- Al$_2$Ti$_2$O$_7$ in C2/m, #12: AM05+U electron effective mass 1.71 m₀
- alpha-quartz GeO$_2$: AM05 electron effective mass 0.42 m₀
- BaSrScSbO$_6$ in R3, #146: LAK electron effective mass 0.59 m₀
- Cd$_5$SeTe$_4$ in I$\bar{4}$, #82, +6.75% shear deformation between [110] and [001]: LDA (remark: doubtful: the gap is so narrow that the bands may be inverted) electron effective mass 0.04 m₀